Calculated properties

Calculations on C$_{2}$H$_{2}$O$_{4}$ in water (singlet, protonated at carboxyl O ×2; ligand, in any protonation state: oxalate) with ωB97M-V/SMD//B3LYP-D4 with no outer waters yield an IAO-derived charge q on the most negatively charged ligating atom of -0.55 e and a most positive H atomic charge (IAO) of 0.444 e.
With r²SCAN+rVV10//rev-vdW-DF2, we obtain for the hexagonal WAl$_{5}$(10$\bar{1}$1) surface (#182) (outer planes as cut: Al/W/Al/Al at depths of 0.0/0.3/0.6/1.0 Å) (remark: not checked against measurements) a surface energy per unit area (at mid-range chemical potentials) of 2.37 J/m².
Calculations on CH$_{3}$N* → CH$_{3}$* + N* on the Si-terminated tetragonal MoSi$_{2}$(112) surface with RPBE//rev-vdW-DF2 yield an activation energy (E$_{a}$) relative to the adsorbed reactant state of 1.91 eV.
With transition-state theory on PBEsol with r²SCAN+rVV10's prefactor, we obtain for a single Cu adatom on 3% biaxially tensile-strained Ir(111) (remark: not checked against measurements; only a scale, as the barrier is under 3 kT) a hopping rate per path in the easiest direction at 400 °C of 1.3e+11 s⁻¹.
With transition-state theory on r²SCAN+rVV10, we obtain for the reaction SiH2Cl2(g) → SiH2Cl* + Cl* (dissociative adsorption) at the two atoms of one dimer (bare Si and bare Si) on otherwise hydrogen-terminated silicon (001)-(2×1) with one gallium atom in the nearest equivalent top site not bonded to the reaction site (Ga site unoccupied by H, 2.36 nm² periodic cell) (remark: this method missed its lab check on barriers) a log10 of the reaction rate per free site in s⁻¹ from the gas at 1 Torr and 400 °C of 3.4, a log10 of the reaction rate per free site in s⁻¹ from the gas at 1 Torr and 600 °C of 2.9, a log10 of the reaction rate per free site in s⁻¹ from the gas at 1 Torr and 800 °C of 2.7, a log10 of the reaction rate per free site in s⁻¹ from the gas at 1 Torr and 1000 °C of 2.6, a log k (base 10, s⁻¹) referenced to the adsorbed state, T = 400 °C of 10.9 and a log k (base 10, s⁻¹) referenced to the adsorbed state, T = 600 °C of 11.1.
With HSE, we obtain for interstitial H in a stack of amorphous Al2O3 between Pt(111) electrodes (1.1 Å from the electrode's outer plane at interface 1, 9.9×10¹³ per cm²) (remark: one site in one model; run without spin) an electrons donated by the defect to the electrode (Bader) of -0.01 and a net atomic charge of H from Bader analysis of 0.01 e.
With transition-state theory with Eckart tunneling on ωB97M-V//ωB97X-D3(BJ), we obtain for the gas-phase reaction Al(CH3CH(CH3)O)(CH3)2 + SiH(NH2)3 → AlH(CH3CH(CH3)O)(CH3) + Si(CH3)(NH2)3 (second reactant: a molecular model of a hydride on nitride; surface modeled: silicon nitride) (remark: not checked against measurements; the pair has a much lower bound form, so the molecule may stay on the site instead; another of the model's groups binds in the highest saddle, which may lie too low) a log10 P$_{rxn}$ (per collision, T = 100 °C, high-pressure limit) of -14.6, a log10 P$_{rxn}$ (per collision, T = 200 °C, high-pressure limit) of -13.3, a log10 P$_{rxn}$ (per collision, T = 300 °C, high-pressure limit) of -12.5 and a log10 P$_{rxn}$ (per collision, T = 400 °C, high-pressure limit) of -11.9.
With binary-encounter-Bethe (BEB) theory on Hartree-Fock orbitals with an ωB97M-V threshold, we obtain for gaseous TaCl4(OSiMe3) (name: tetrachloro(trimethylsiloxo)tantalum) (remark: not checked against measurements; Hartree-Fock's electronic state may differ from DFT's) a k$_{ion}$ (Maxwellian electrons, k$_{BT}$ = 2 eV) of 3.3e-16 m³/s, a k$_{ion}$ (Maxwellian electrons, k$_{BT}$ = 3 eV) of 3.6e-15 m³/s, a k$_{ion}$ (Maxwellian electrons, k$_{BT}$ = 5 eV) of 2.9e-14 m³/s and a k$_{ion}$ (Maxwellian electrons, k$_{BT}$ = 10 eV) of 1.7e-13 m³/s.
Calculations on the reaction [C4H9O3P]H* + MoCl5 → [C4H9O3P]MoCl4* + HCl at a full inhibitor layer of butylphosphonic acid (bound by BuPO3H2 → PC4H10O3* + ½ H2; 5.6 per nm²), less one molecule per cell, on bare TiN(100) (1.78 nm² cell, gas at 10 Pa) with transition-state theory on optB88-vdW//r²SCAN+rVV10 (remark: not checked against measurements; an unconfirmed saddle; each molecule is taken to wait as the bound ion; other bonds change too; with estimated vibrations) yield a log10(k_−1/s⁻¹) for the reverse step at 400 °C of 12.1.
With HSE, we obtain for an O vacancy near the interface of SiO2 on the polar faces of 4H-SiC (2.6 Å into the amorphous SiO2 from interface 1, the Si face, (0001), of 4H-SiC against SiO2, at a site bonded to 2 Si) (remark: one site in one model; shallow levels aren't counted) a favored charge state with the Fermi energy at the 4H-SiC VBM of 2 e and a defect charge state with the Fermi level at the conduction band edge of 4H-SiC of 0.00 e.
Calculations on orthorhombic NiSi (#62) (Ni excess of 0.2 at.%) with r²SCAN + dilute-defect thermodynamics (remark: this method missed its lab check on diffusion in compounds; a lower path may exist) yield a c-axis effective activation energy for diffusion mediated by Ni vacancies at 300 °C, E$_{f}$ + E$_{m}$ of 4.76 eV, a Q$_{eff}$ ∥ c (300 °C, Ni antisite-vacancy pair, formation + migration) of 2.22 eV, a Q$_{eff}$ ∥ c (300 °C, Si antisite-vacancy pair, formation + migration) of 8.50 eV and an effective diffusion activation energy parallel to c at 300 °C, divacancy mechanism, including formation and migration terms of 3.51 eV.
Calculations on the bound vacancy–boron pair in hexagonal Ru (#194) (boron uptake from B$_{2}$H$_{6}$ with H$_{2}$ evolution, at a site bordered by 8 Ru, counting the cost of creating the vacancy) with r²SCAN (remark: not checked against measurements) yield a heat of solution without zero-point correction of 2.12 eV and a ZPE-corrected solution energy of 1.73 eV.
Calculations on rhombohedral SrCu$_{2}$Ga (#166) with GGA-PBEsol (remark: not checked against measurements) yield a Fermi surface area (both spin channels included) of 25.4 Å⁻², a mean Fermi velocity v$_{F}$ of 8.32 ×10⁵ m/s and a DOS at E$_{F}$ of 0.475 states/(eV atom).
Calculations on the decomposition of surface-bound SiHCH$_{2}$CHCH$_{2}$ to surface-bound CH$_{2}$CHCH$_{2}$ and SiH on silicon-terminated CoSi$_{2}$(111) with optB88-vdW//rev-vdW-DF2 (remark: the same calculation in rev-vdW-DF2 missed its lab check) yield an activation energy (E$_{a}$) relative to the adsorbed reactant state of 0.79 eV.
With ωB97M-V/SMD//B3LYP-D4 with no outer waters, we obtain for aqueous [RhCl(H2O)5]²⁺ (octahedral, singlet) a bond order between rhodium and chlorine from Wiberg analysis of 0.61, a Rh–O$_{w}$ Wiberg bond index (min) of 0.27 and a maximum Rh–OH₂ Wiberg bond index of 0.36.
With r²SCAN, we obtain for copper diffusing by the vacancy mechanism in trigonal Ta$_{2}$C (#164) (Ta sublattice, paired with V_Ta, rich limits at the elemental references or the onset of spontaneous vacancy formation, other compounds not considered) (remark: this method missed its lab check; diffusion in real samples may be far faster) an activation energy of diffusion with equilibrium vacancies, Ta-rich of 7.97 eV and an activation energy of diffusion with equilibrium vacancies, C-rich of 6.87 eV.
Calculations on Mo(CO)6 adsorbed on a full inhibitor layer of acetic acid (bound by AcOH + OH* → C2H3O2* + H2O; 5.4 per nm²), less one molecule per cell, on a-Al$_{2}$O$_{3}$ slab with 7.2 surface OH per nm² (1.11 nm² supercell) with transition-state theory on rev-vdW-DF2//r²SCAN+rVV10 (remark: not checked against measurements; one patch of a glass that a learned potential made; the reference layer relaxed to a lower form; the slab has a lower form; with estimated vibrations) yield an Arrhenius E$_{a}$ for molecular desorption at 250 °C of 0.45 eV, a log10 k$_{des}$ (k$_{des}$ in s⁻¹) for desorption of the intact molecule at 150 °C of 11.1, a log10 k$_{des}$ (k$_{des}$ in s⁻¹) for desorption of the intact molecule at 250 °C of 12.1 and a log10 k$_{des}$ (k$_{des}$ in s⁻¹) for desorption of the intact molecule at 350 °C of 12.8.
With r²SCAN + Boltzmann transport with electron-phonon scattering, we obtain for B20 PdGa (remark: this method missed its lab check on Hall coefficients for a constant mean free path) an ordinary R$_{H}$ at 295 K (low-field limit, negative if electron-like) of 1.58 ×10⁻¹⁰ m³/C and a μ$_{Hall}$ (T = 295 K, e-ph scattering only) of 11 cm2/V·s.
Calculations on NiB (Cmcm) (r2SCAN structure, axes a < c < b) with LAK yield a ρ₀λ product along a (constant mean free path approximation) of 14.3 ×10⁻¹⁶ Ω m², a product of bulk resistivity and electron mean free path for current along b, with constant mean free path of 11.1 ×10⁻¹⁶ Ω m², a c-axis ρ₀λ figure of merit in the constant-mean-free-path approximation of 8.75 ×10⁻¹⁶ Ω m² and a ρλ product (constant mean free path, from the direction-averaged conductivity) of 10.9 ×10⁻¹⁶ Ω m².
Calculations on the $\mathrm{C_{O}}$ defect in β-Ga$_{2}$O$_{3}$ (O site type: 3 × Ga at mean 1.87 Å, spin polarization 1 μB at q = +5 and 0 μB at q = +4) with r²SCAN (remark: it has rearranged away from the named sites; the same atoms are lower as another defect; an unsure charge correction; one vibration describes it poorly; one charge would lose its carrier to a band; such values missed their lab check) yield an accepting-mode phonon energy ħΩ for charge state +5, along the +5/+4 configuration coordinate of 19 meV, a dimensionless Huang–Rhys coupling constant S for the defect relaxing in charge state +4 from its charge +5 geometry of 80, an accepting-mode phonon energy ħΩ for charge state +4, along the +5/+4 configuration coordinate of 24 meV and a photoluminescence linewidth at 0 K for recombination of a conduction-band electron with the defect in charge state +5 of 0.38 eV.
With HSE, we obtain for Ge-doped polar orthorhombic (Pca2_1) Hf$_{0.5}$Zr$_{0.5}$O$_{2}$ with Ge on 3.12% of the cation sites and uncompensated vacancies on 1.56% of the O sites (fully relaxed (zero stress), one Zr$_{16}$Hf$_{15}$GeO$_{63}$ SQS realization, single ferroelectric domain, Voigt axes 1 ∥ long lattice vector and 3 ∥ P counted from fluorite) (remark: not checked against measurements) a C44 of 90 GPa, a C55 of 80 GPa and a C66 of 116 GPa.
Calculations on interstitial Na in α-quartz SiO2 (P3221) (net spin 0 μB at charge +1 and 1 μB at charge 0) with DD-r²SCAN (remark: one charge is never the lowest (negative U); such values missed their lab check) yield a vertical photoionization energy for electron emission from charge state 0 of 4.96 eV and an E$_{em}$ for hole capture at q = 0 (vertical, if radiative) of 5.62 eV.
Calculations on gaseous Ir(C2H4)(CO)⁺ (cation of: carbonyl(ethylene)iridium) with ωB97M-V//ωB97X-D3(BJ) yield a 2S+1 (ground state) of 1.
With B2GP-PLYP-D3(BJ)//ωB97X-D3(BJ), we obtain for the appearance of F⁺ from gaseous InFI under electron impact (co-products: InI + 2 e⁻) (remark: not checked against measurements) a thermochemical threshold E$_{th}$(0 K) of 20.15 eV.